Computed values

Compound; Space group; Case; Theory; Remark; Result; experiment
anticotunnite Li2O; -; -; DD-PBE0; -; calculated E_gap 8.94 eV; Li2O (Fm-3m): band gap 8.0 eV (single crystal)
AlIn3Sc2N6; P3m1, No. 156; +1.2% biaxial strain in the (0001) plane; PET-MAD-S 1.6 (machine-learned potential); -; volume per atom 11.6 A^3/atom; -
HfCaN2; I4_1/amd, No. 141; -; HSE06; -; average electron effective mass 0.21 m₀; -
SnCuAu2; Fm-3m, No. 225; -; LDA; -; wavenumber of the lowest-lying optical phonon at the Brillouin zone centre (negative if imaginary) 82.05 cm⁻¹; -
ThNa2Sb2; P-3m1, No. 164; +0.75% shear strain between [1-100] and [11-20]; r²SCAN; doubtful; average electron effective mass 0.64 m₀; -
ordered Cd0.2Mg0.2Zn0.6O; P1, No. 1; -2.4% uniaxial strain along [010]; r²SCAN; -; calculated E_g^dir 1.229 eV; -
VFe4AlSi2; R-3m; R-3m order with 50% unlike pairs; PBEsol; -; "N(E) within ~0.4 eV of E_F 0.457 states/eV per atom; E − E(R-3m order, 100% unlike pairs) 40.02 meV per atom"; -
ordered Cd0.4Zn0.6S0.4Se0.6; Imm2, No. 44; -; r²SCAN; -; bulk modulus B_0 64 GPa; -
Nb2Ta3Mo4; P-3m1; on the lattice of Nb2W3Mo4; PBEsol; -; N(E) within ~0.2 eV of E_F 0.628 states/eV per atom; -
Fe4Cd3Ge; P4/mmm; on the lattice of Fe4Al3Ge; AM05; -; "N(E) within ~0.2 eV of E_F 0.868 states/eV per atom; spin polarization P close to the Fermi level -52.60 %; maximum spin magnetic moment on a single atom 1.766 μ_B"; -
GeMoF6; R-3, No. 148; -; PBEsol; -; formation energy -2.23 eV atom⁻¹; -
Zn2CaO3; Immm, No. 71; at 15 GPa; r²SCAN; -; volume per atom 10.5 A^3/atom; -
CeRu2As2; I4/mmm; -1% biaxial strain in the (001) plane; PBEsol+SOC; -; "N(E) within ~0.2 eV of E_F 1.354 states/eV per atom; maximum spin magnetic moment on a single atom 0.379 μ_B; maximum magnitude of the site-projected orbital moment 0.322 μ_B"; -
RuCr3Nb2Mn2; Pmmm, No. 47; -; LDA; doubtful; magnetization M 0.26 μB per atom; -
BaPbGe2O6; Fm-3m; on the lattice of SrPbGe2O6; MN15-L; -; calculated E_gap 0.67 eV; -
TiSi2-type TiGe2; -; +1% biaxial strain in the (010) plane, other dimensions held; HSE06; -; "N(E) within ~0.2 eV of E_F 0.281 states/eV per atom; E(ε) − E(0) 3.586 meV per atom; mean in-plane normal stress in the tension-positive convention 3.654 GPa"; -